Simulation summary

At the DFT (r2SCAN) level, Fe7Rh2Al (P4/mmm) (element: Rh) shows a surface energy of the most stable facet and termination of 2.38 J m⁻², a work function of the most stable termination of the lowest-energy surface of 4.81 eV and a Rh fraction of the lowest-energy surface in top view of 20 %.
According to r2SCAN+rVV10, CsTa8Te12 (P-1) has a surface energy of the most stable facet and termination of 0.11 J m⁻² and a work function of the most stable termination of the lowest-energy surface of 2.98 eV.
According to DFT (r2SCAN), BaW24Al4B24As2 (P-42m) has a surface energy of the most stable facet and termination of 0.58 J m⁻².
At the r2SCAN+rVV10 level, Y2ON (I41/amd) shows a surface energy of the most stable facet and termination of 1.40 J m⁻² and a work function of the most stable termination of the lowest-energy surface of 2.93 eV.
At the DFT (r2SCAN) level, Cu4Al (P213) (element: Al) shows a surface energy of the most stable facet and termination of 1.66 J m⁻², a work function of the most stable termination of the lowest-energy surface of 4.56 eV and an Al fraction of the lowest-energy surface in top view of 30 %.
According to r2SCAN+rVV10, Y8C3N (R-3m) has a surface energy of the most stable facet and termination of 0.96 J m⁻² and a work function of the most stable termination of the lowest-energy surface of 3.82 eV.
According to r2SCAN+rVV10, SrHf2N3 (P-3m1) has a surface energy of the most stable facet and termination of 1.35 J m⁻² and a work function of the most stable termination of the lowest-energy surface of 3.34 eV.
At the DFT (r2SCAN) level, CsSc4Se6 (C2/m) shows a surface energy of the most stable facet and termination of 0.24 J m⁻².